[DFT-r2SCAN] Cu2GaInPd2Zr2 (P-4m2, tetragonal): per-atom electron population of the occupied In(5s) states = 1.1, centroid of the occupied In 5s PDOS (EF = 0) = -6.46 eV, per-atom electron population of the occupied In(5p) states = 2.6, centroid of the occupied In 5p PDOS (EF = 0) = -2.96 eV, per-atom electron population of the occupied Ga(4s) states = 1.2, centroid of the occupied Ga 4s PDOS (EF = 0) = -6.97 eV
[DFT-r2SCAN] HfZrSbAs (P63mc): per-atom electron population of the occupied Sb(5p) states = 3.7, centroid of the occupied Sb 5p PDOS (EF = 0) = -3.17 eV, per-atom electron population of the occupied As(4s) states = 1.5, centroid of the occupied As 4s PDOS (EF = 0) = -12.20 eV, per-atom electron population of the occupied As(4p) states = 3.7, centroid of the occupied As 4p PDOS (EF = 0) = -4.26 eV
[DFT-r2SCAN] La3SbO7 (Cmcm): per-atom electron population of the occupied Sb(5p) states = 1.1, occupied Sb 5p band center relative to the valence band maximum = -4.15 eV, per-atom electron population of the occupied O(2p) states = 4.9, occupied O 2p band center relative to the valence band maximum = -1.65 eV
[DFT-r2SCAN] BaGa2O3S (Imm2, orthorhombic): per-atom electron population of the occupied O(2p) states = 5.1, occupied O 2p band center relative to the valence band maximum = -2.06 eV, per-atom electron population of the occupied S(3p) states = 4.9, occupied S 3p band center relative to the valence band maximum = -1.22 eV
[DFT-r2SCAN] B2Fe5SiTa2 (P4/mbm, tetragonal): per-atom electron population of the occupied B(2p) states = 2.7, centroid of the occupied B 2p PDOS (EF = 0) = -4.58 eV
[DFT-r2SCAN] AsCLi2O7V (P21/m, monoclinic): per-atom electron population of the occupied As(4p) states = 1.2, occupied As 4p band center relative to the valence band maximum = -7.12 eV, per-atom electron population of the occupied O(2p) states = 4.9, occupied O 2p band center relative to the valence band maximum = -4.95 eV
[DFT-r2SCAN] Eu3Ga2 (C2/c): per-atom electron population of the occupied Ga(4p) states = 2.2, centroid of the occupied Ga 4p PDOS (EF = 0) = -1.39 eV
[DFT-r2SCAN] KLuO7P2 (P21/c, monoclinic): per-atom electron population of the occupied P(3p) states = 1.1, occupied P 3p band center relative to the valence band maximum = -5.01 eV, per-atom electron population of the occupied O(2p) states = 5.0, occupied O 2p band center relative to the valence band maximum = -2.61 eV
[DFT-r2SCAN] PtGe2 (P21/c): per-atom electron population of the occupied Pt(5d) states = 8.9, centroid of the occupied Pt 5d PDOS (EF = 0) = -3.94 eV, per-atom electron population of the occupied Ge(4s) states = 1.5, centroid of the occupied Ge 4s PDOS (EF = 0) = -8.27 eV, per-atom electron population of the occupied Ge(4p) states = 2.5, centroid of the occupied Ge 4p PDOS (EF = 0) = -3.37 eV
[DFT-r2SCAN] O6SrTe2 (P312, trigonal): per-atom electron population of the occupied Te(5s) states = 1.2, occupied Te 5s band center relative to the valence band maximum = -9.56 eV, per-atom electron population of the occupied Te(5p) states = 1.5, occupied Te 5p band center relative to the valence band maximum = -6.13 eV, per-atom electron population of the occupied O(2p) states = 5.0, occupied O 2p band center relative to the valence band maximum = -3.62 eV
[DFT-r2SCAN] CoTiZr (P21/m, monoclinic): per-atom electron population of the occupied Zr(4d) states = 3.1, centroid of the occupied Zr 4d PDOS (EF = 0) = -1.86 eV, per-atom electron population of the occupied Ti(3d) states = 3.0, centroid of the occupied Ti 3d PDOS (EF = 0) = -1.71 eV, per-atom electron population of the occupied Co(3d) states = 7.9, centroid of the occupied Co 3d PDOS (EF = 0) = -2.24 eV
[DFT-r2SCAN] AgPt6Rh (P4/mmm, tetragonal): per-atom electron population of the occupied Rh(4d) states = 8.1, centroid of the occupied Rh 4d PDOS (EF = 0) = -2.83 eV, per-atom electron population of the occupied Pt(5d) states = 9.0, centroid of the occupied Pt 5d PDOS (EF = 0) = -3.30 eV, per-atom electron population of the occupied Ag(4d) states = 9.8, centroid of the occupied Ag 4d PDOS (EF = 0) = -4.44 eV